DFT results

GGA-PBEsol predicts that an isolated sheet of carbon (remark: doubtful) has a work function of 4.31 eV.

MACE-MPA-0 (machine-learned potential) predicts that tetragonal In₂TeSe (space group P4/mmm, tetragonal) has a shear modulus (Hill average) of 15.70 GPa, a Young's modulus (Hill average) of 41.66 GPa, an energy of mixing from InTe and InSe in the Fm-3m structure of 21.90 meV/atom, a Poisson's ratio (Hill average) of 0.327, a longitudinal speed of sound in a polycrystal of 3.122 km/s and a transverse speed of sound in a polycrystal of 1.583 km/s.

r²SCAN predicts that a neutral Ge vacancy (next to 3 Pd and 6 Ti) in TiPdGe (space group P31m) (27-atom cell, from the pure elements) has a formation energy of 3.01 eV.

GGA-PBE gives orthorhombic Pt₃ZnS₅O (space group Amm2, orthorhombic) a formation energy of -0.37 eV/atom.

LDA predicts that a sheet of Mo3SSe4Te (space group Cm) (1 layer) (remark: doubtful) has an ionization potential of 5.80 eV.

MACE-MPA-0+D3(BJ) (machine-learned potential) gives tetragonal MgZnO₂ (space group P4/mmm, tetragonal) a highest zone-centre vibration of the computed cell of 481.3 cm⁻¹ and an energy of mixing from MgO and ZnO in the Fm-3m structure of -6.519 meV/atom.

GGA-PBE predicts that the (100) surface of orthorhombic Pd₂GeSi (space group Pmn2₁, orthorhombic) (slab thickness = 5.2 Å) has a work function of 4.41 eV.

GGA-PBE gives the (101̄0) surface of hexagonal Ag₂Ga (space group P6̄2m, hexagonal) (slab thickness = 20.3 Å) a mean distance to the nearest neighbour of 2.752 Å, a distance between the film's outermost nuclei of 18.43 Å and a shortest distance between two atoms of 2.687 Å.